DFT results

Within rev-vdW-DF2//r2SCAN+rVV10, the reaction N(g) → N(surface) on initially clean Al(111) after adsorption of 10.9 N atoms per nm² (lateral cell area of 0.83 nm²) (remark: r2SCAN+rVV10 missed its lab check; a rebuilt layer, which a real surface needn't reach) is found to have a mean reaction energy (from zero up to this coverage) of -7.04 eV.
The reaction NH2(surface) + HCl(g) → Cl(surface) + NH3(g) on β-Si$_{3}$N$_{4}$(0001) with 6.0 NH$_{2}$ and 6.0 NH per nm², after Cl-for-NH$_{2}$ exchange at 2.0 per nm² (lateral cell area of 1.50 nm²) was studied in RPBE//r2SCAN+rVV10 (remark: not checked against measurements), where its mean reaction energy (from zero up to this coverage) equals -0.51 eV and its mean reaction energy (from 0.7 per nm² up to this coverage) equals -0.51 eV.
Within r2SCAN+rVV10, the reaction H2O(g) → O(surface) + H2(g) on O-decorated MoS$_{2}$ single layer, 8.6 O adatoms per nm² (lateral cell area of 1.40 nm²) (remark: not checked against measurements; a rebuilt layer, which a real surface needn't reach) is found to have a mean reaction energy (from zero up to this coverage) of 1.29 eV.
Within r2SCAN+rVV10, the reaction HF(g) → HF(surface, split or whole) on HF-covered hydroxylated monoclinic HfO$_{2}$(-111) (terminal OH 2.3 nm⁻², bridging OH 2.3 nm⁻², HF 3.1 nm⁻²) (lateral cell area of 1.31 nm²) (remark: not checked against measurements) is found to have a mean reaction energy (from zero up to this coverage) of -1.88 eV and a mean reaction energy (from 1.5 per nm² up to this coverage) of -1.83 eV.
Within RPBE//r2SCAN+rVV10, the reaction HCl(g) → Cl(surface) + 1/2 H2(g) on monolayer Cl-terminated Si(111) (one Cl per top Si atom) after uptake of a further 10.4 Cl atoms per nm² (lateral cell area of 1.15 nm²) (remark: r2SCAN+rVV10 missed its lab check on metals; a rebuilt layer, which a real surface needn't reach) is found to have a mean reaction energy (from zero up to this coverage) of -0.32 eV.
Within rev-vdW-DF2//r2SCAN+rVV10, the reaction HCl(g) → HCl(surface, split or whole) on bixbyite-type Y$_{2}$O$_{3}$(111) with 6.2 HCl per nm² adsorbed on the clean surface (lateral cell area of 1.94 nm²) (remark: not checked against measurements; a rebuilt layer, which a real surface needn't reach) is found to have a mean reaction energy (from zero up to this coverage) of -1.94 eV and a mean reaction energy (from 4.6 per nm² up to this coverage) of -0.84 eV.
Within RPBE//r2SCAN+rVV10, the reaction 1/2 F2(g) → F(surface) on initially clean Mo(100) after adsorption of 30.3 F atoms per nm² (lateral cell area of 0.79 nm²) (remark: r2SCAN+rVV10 missed its lab check; a rebuilt layer, which a real surface needn't reach; its electronic state is in doubt; r2SCAN+rVV10's magnetism here may be an artefact) is found to have a mean reaction energy (from zero up to this coverage) of -3.20 eV and a mean reaction energy (from 20.2 per nm² up to this coverage) of -2.94 eV.
The reaction H2S(g) → S(surface) + H2(g) on initially clean Ni(100) after adsorption of 8.3 S atoms per nm² (lateral cell area of 0.96 nm²) was studied in RPBE//r2SCAN+rVV10 (remark: r2SCAN+rVV10 missed its lab check; its electronic state is in doubt), where its mean reaction energy (from zero up to this coverage) equals -1.73 eV.